First-principles data

crystal, symmetry, functional, net magnetization [μB/atom]
Tl2CeBiSe4, P2/m, r2SCAN+rVV10, 0.12
Na3FeSe3, P21/c, DFT-r2SCAN, 0.00